PBEsol gives a (010)-oriented surface of PdNiGeSi (No. 26) (11.8 Å thick) a mean distance to the nearest neighbour of 2.349 Å, a distance between the film's outermost nuclei of 10.64 Å and a shortest distance between two atoms of 2.281 Å.
PBE+D3(BJ) predicts that an atomically thin sheet of ordered InSe0.5S0.5 (No. 160) (2-layer stack) has a mean distance to the nearest neighbour of 2.593 Å, a height between the outermost atoms of 13.48 Å and a mean spacing of the layers of 8.204 Å.
PBE predicts that a (010)-oriented surface of LaSeBr (No. 62) (6.8 Å thick) has a mean distance to the nearest neighbour of 2.933 Å, a distance between the film's outermost nuclei of 7.465 Å and a shortest distance between two atoms of 2.821 Å.
PBE gives a (010)-oriented surface of ordered Sn0.5Si0.5O2 (No. 65) (6.5 Å thick) a mean distance to the nearest neighbour of 1.866 Å, a distance between the film's outermost nuclei of 5.857 Å and a shortest distance between two atoms of 1.751 Å.
PBE predicts that a (001)-oriented surface of Co (No. 225) (14.1 Å thick) has a mean distance to the nearest neighbour of 2.459 Å, a distance between the film's outermost nuclei of 12.22 Å and a shortest distance between two atoms of 2.437 Å.
LDA predicts that a (001)-oriented surface of cubic NbC (4.4 Å thick) has a mean distance to the nearest neighbour of 2.114 Å, a distance between the film's outermost nuclei of 2.215 Å and a shortest distance between two atoms of 2.114 Å.
PBE gives a (100)-oriented surface of LuRu2Si2 (No. 139) (4.2 Å thick) a mean distance to the nearest neighbour of 2.476 Å, a distance between the film's outermost nuclei of 2.287 Å and a shortest distance between two atoms of 2.366 Å.
PBE gives a (100)-oriented surface of V2RuCoSi2 (No. 31) (5.5 Å thick) a mean distance to the nearest neighbour of 2.323 Å, a distance between the film's outermost nuclei of 4.307 Å and a shortest distance between two atoms of 2.157 Å.
PBE+D3(BJ) gives a sheet of TlGaS2 (P3m1) (1 layer) a mean distance to the nearest neighbour of 2.484 Å, a height between the outermost atoms of 5.021 Å and a lattice constant a of 3.763 Å.
PBEsol gives a (100)-oriented surface of WMoGe2Si2 (No. 12) (4.0 Å thick) a mean distance to the nearest neighbour of 2.523 Å, a distance between the film's outermost nuclei of 3.116 Å and a shortest distance between two atoms of 2.504 Å.
PBE predicts that a (001)-oriented surface of CoNiGeSi (No. 11) (11.9 Å thick) has a mean distance to the nearest neighbour of 2.294 Å, a distance between the film's outermost nuclei of 10.69 Å and a shortest distance between two atoms of 2.255 Å.
PBEsol predicts that a (110)-oriented surface of RuCoNiAl (No. 216) (8.1 Å thick) has a mean distance to the nearest neighbour of 2.452 Å, a distance between the film's outermost nuclei of 6.761 Å and a shortest distance between two atoms of 2.410 Å.
PBE gives the (010) surface of Na2Bi2S3Te (Cm) (8.3 Å film) a mean distance to the nearest neighbour of 2.674 Å, a distance between the film's outermost nuclei of 7.406 Å and a shortest distance between two atoms of 2.558 Å.
PBE predicts that a (010) film of TiSi (about 8 Å thick, with W for the outermost Ti) has a mean distance to the nearest neighbour of 2.635 Å, a height between the outermost atoms of 6.371 Å and a distance from a replaced site to the nearest atom of the rest of the film of 2.633 Å.
PBE gives a (100)-oriented surface of WReCo2P2 (No. 31) (3.8 Å thick) a mean distance to the nearest neighbour of 2.291 Å, a distance between the film's outermost nuclei of 2.543 Å and a shortest distance between two atoms of 2.216 Å.
PBEsol predicts that a (11-20)-oriented surface of ordered Mg0.5Cd0.5Te (No. 156) (6.9 Å thick) has a mean distance to the nearest neighbour of 2.751 Å, a distance between the film's outermost nuclei of 4.980 Å and a shortest distance between two atoms of 2.721 Å.